DFT results

Task: estimate the HSE06-D3(BJ)//r2SCAN+rVV10 result for the reaction O-H* + MoO2Cl2 → O-MoO2Cl* + HCl at a full inhibitor layer of 1,3-diisopropylimidazol-2-ylidene (bound by IiPr + H* → C9H17N2*; 0.7 per nm²) on amorphous SiO2 with 4.1 OH per nm² (1.45 nm² cell) (remark: not checked against measurements; from a constrained structure, not a true saddle; one patch of a glass that a learned potential made; the slab has a lower form).
Answer: transition-state energy referenced to the reactants at infinite separation -0.66 eV and activation barrier from the adsorbed state 0.99 eV